Computed values

SnAcCaN<sub>3</sub> (No. 59) was studied in HSE06, where its computed minimum vertical gap between the valence and conduction bands equals 1.58 eV, its computed band-gap energy (incl. SOC) equals 1.57 eV and its computed direct gap E<sub>g</sub>,dir with spin-orbit coupling included equals 1.57 eV. Li6CaI8 (Fm-3m) was studied in HSE06, where its computed minimum vertical gap between the valence and conduction bands equals 5.18 eV, its computed band-gap energy (incl. SOC) equals 4.80 eV and its computed direct gap E<sub>g</sub>,dir with spin-orbit coupling included equals 4.80 eV. Within HSE06, ThFr<sub>2</sub>F<sub>6</sub> (No. 71) is found to have a computed minimum vertical gap between the valence and conduction bands of 8.16 eV, a computed band-gap energy (incl. SOC) of 7.62 eV and a computed direct gap E<sub>g</sub>,dir with spin-orbit coupling included of 7.94 eV. Within HSE06, Al<sub>2</sub>BiSbO<sub>8</sub> (No. 65) is found to have a computed minimum vertical gap between the valence and conduction bands of 2.18 eV, a computed band-gap energy (incl. SOC) of 2.23 eV and a computed direct gap E<sub>g</sub>,dir with spin-orbit coupling included of 2.23 eV.